Computed values

HfO2 [Pca21], interstitial O, net spin 1 μB at charge -1 and 0 μB at charge -2
functional: HISS
remark: one charge is never the lowest (negative U); from an extrapolated curve; such barriers missed their lab check, and real ones can be far lower
classical thermal barrier for hole capture from the 1D configuration-coordinate model, starting charge state -2: 0.10 eV

bixbyite In2O3 [Ia-3], interstitial N, net spin 2 μB at charge +1 and 1 μB at charge 0
functional: HISS
remark: the host also self-traps holes; such barriers missed their lab check, and real ones can be far lower
classical thermal barrier for hole capture from the 1D configuration-coordinate model, starting charge state 0: 0.53 eV
ΔE_b for h⁺ capture (Marcus), initial charge state 0: 0.34 eV

w-aluminum nitride, point defect Mo_{Al}, spin state with total moment 3 μB for defect charge 0 and 4 μB for defect charge -1, metastable form of the defect at charge 0
functional: r2SCAN
remark: the carrier changes its orbital on the way; such barriers missed their lab check, and real ones can be far lower
electron capture barrier E_b (classical, CCD, initial charge state q = 0): 0.10 eV
non-radiative electron-capture barrier by Marcus theory, starting from charge state 0: 0.06 eV

corundum (aluminum oxide), point defect Re_{Al}, total spin moment of 1 μB in the -3 charge state and 0 μB in the -4 charge state
functional: HSE06
remark: one charge is never the lowest (negative U); an unsure charge correction; such barriers missed their lab check, and real ones can be far lower
electron capture barrier E_b (classical, CCD, initial charge state q = -3): 0.00 eV
non-radiative electron-capture barrier by Marcus theory, starting from charge state -3: 0.00 eV